DFT results

Crystal  Space group  System  Functional  Remark  Result
HgSbP  P3m1  -  GGA-PBEsol  -  bulk modulus 47 GPa
ZrSiGe2O8  Immm  pressurized to 5 GPa  r2SCAN+SOC  -  theoretical band gap 3.30 eV
TiPtNiZn  I-4m2  -1.5% [100] uniaxial strain  vdW-DF-cx  doubtful: the average over energy may be far from the value at the Fermi level itself, and can even change the other way  density of states within about 0.2 eV of the Fermi level 0.597 states/eV per atom
TiW4  R-3m  -  EAM (force field)  without LO-TO splitting  top optical phonon 303 cm⁻¹
Sc2H2ClBr3  P3m1  -  HSE06+D3  -  theoretical smallest direct gap 3.848 eV
InGa4Sb5  R3m  -  r²SCAN  -  lattice constant a 4.396 Å; lattice constant c 53.94 Å; density 5.532 g/cm³; mean distance to the nearest neighbour 2.669 Å; shortest distance from Ga to its first shell of neighbours 2.648 Å; longest distance from Ga to its first shell of neighbours 2.680 Å
InGa3Al2P6  P3m1  -  HSE  -  theoretical band gap 1.84 eV
CsKH2I4  I422  pressurized to 2 GPa  HSE  -  theoretical band gap 4.56 eV